Calculated properties

[r2SCAN+rVV10] non-crystalline Nb2O5, reaction Nb-O + HBr → Nb-Br + H-O of one molecule with one Nb-O bond, at the top of the reaction barrier for one typical 1.94 Å bond, first shell of attacked Nb: 7 O, of departing O: 2 Nb, starting angle at O 166° (remark: a learned potential made the glass; the attacked bond doesn't fully break): atoms-in-molecules (AIM) charge on the Nb undergoing attack = 2.80 e, Bader effective charge of the departing O atom = -1.11 e, partial charge (Bader) on the molecule's Br = -0.13 e, partial charge (Bader) on the transferred H = 0.23 e